Calculations on the (111) face of Dy$_{2}$O$_{3}$ (Ia$\bar{3}$) (outermost layer 3 O, subsurface 3 O and 3 O, from the bulk band edges) with HSE06 hybrid DFT (remark: 4f levels left out) yield an electron affinity of 1.42 eV.

With r2SCAN meta-GGA, we obtain for a neutral Mg-site vacancy (V$_{Mg}$) in AsMgPt$_{5}$ (P4/mmm) (magnesium-rich environment) a formation energy before geometry optimization of 4.05 eV and a change in total magnetic moment of 0.0 μ_B.